Computed values

## film of PtCoO₂ (0001) [R3̄m] on InSiTe₃ (0001) [P3̄1m]
r²SCAN+rVV10 results
remark: this method failed a lab check: work of separation
work of separation: 2.99 J/m²